Simulation summary

At the r2SCAN+rVV10 level, CsInB2N2 (space group P-6m2) (no spin) shows a formation energy of -0.96 eV/atom.
According to r2SCAN, Nb3Tl2HS6 (space group P63/mcm) has a formation energy of -1.04 eV/atom.
At the r2SCAN level, Bi2O3 (space group P23) shows a formation energy of -1.24 eV/atom. In experiments on Bi2O3 (P21/c), the formation enthalpy is -577 kJ/mol, or -1.196 eV/atom (298 K).
At the r2SCAN level, Bi2O5S (space group P1) shows a formation energy of -1.31 eV/atom.
At the r2SCAN level, GaCuLa2O6 (space group R-3) shows a formation energy of -2.58 eV/atom.
At the r2SCAN level, 2H-TaNaS2 shows a formation energy of -1.17 eV/atom.
According to r2SCAN, Nb6Sc5N12 (space group R-3m) has a formation energy of -1.70 eV/atom.
According to HSE06, Al10GaZn8KS24 (space group P1) has a formation energy of -1.12 eV/atom.
According to r2SCAN+rVV10, W2HgS4 (space group R3) has a formation energy of -0.76 eV/atom.
At the r2SCAN level, AlPd16Hf6Si6 (space group Fm-3m) shows a formation energy of -0.81 eV/atom.
At the r2SCAN level, MgCu3 (space group R3m) shows a formation energy of -0.06 eV/atom.
According to r2SCAN, NbTiGdO6 (space group Pna21) has a formation energy of -3.38 eV/atom.
At the r2SCAN level, Ru2Sr2O7 (space group Cmc21) shows a formation energy of -1.94 eV/atom.
At the r2SCAN+rVV10 level, TlCs36Br39 (space group Pmm2) shows a formation energy of -1.96 eV/atom.
According to HSE06, Ag3BiS3 (space group R3c) has a formation energy of -0.21 eV/atom.
According to r2SCAN, Cr2CoO6 (space group P42/mnm) has a formation energy of -1.83 eV/atom.
At the r2SCAN+rVV10 level, TiSi2N4 (space group P-3m1) shows a formation energy of -1.39 eV/atom.
At the r2SCAN level, Zr3Au4Sn4 (space group P-43m) shows a formation energy of -0.49 eV/atom.
At the r2SCAN level, Zr12Li23N23 (space group R3) shows a formation energy of -1.28 eV/atom.
According to r2SCAN+rVV10, AlGaNa2O4 (space group Pc) has a formation energy of -2.46 eV/atom.
At the r2SCAN+rVV10 level, BaCs7SiAs7S16 (space group P1) shows a formation energy of -0.90 eV/atom.
According to r2SCAN, Sm3Ge6N11 (space group P4bm) has a formation energy of -0.68 eV/atom.
At the r2SCAN level, MoCeO4Cl (space group C2/m) shows a formation energy of -2.72 eV/atom.
At the r2SCAN level, Ti24Ge5N21 (space group P3m1) shows a formation energy of -1.69 eV/atom.
According to HSE06, Cu8Mo3O20S (space group Pm) has a formation energy of -1.25 eV/atom.
According to r2SCAN+U, CuYO2 (space group I4/mmm) has a formation energy of -2.40 eV/atom.
According to r2SCAN+U, WO3 (space group I23) has a formation energy of -2.20 eV/atom. Experiment gives WO3 (yellow, P21/c) a formation enthalpy of -840 kJ/mol (298 K).
According to r2SCAN, Nb2La3N6 (space group I4/mmm) has a formation energy of -1.56 eV/atom.
At the r2SCAN level, Cu6Ni8Fe (space group P-3m1) shows a formation energy of 0.01 eV/atom.
According to r2SCAN+U, V7SiO20 (space group P-1) has a formation energy of -2.26 eV/atom.
According to r2SCAN+rVV10, AlIn5Cs6F18 (space group P-3m1) has a formation energy of -2.91 eV/atom.
At the r2SCAN level, Au4Ge3P5 (space group Pc) shows a formation energy of -0.15 eV/atom.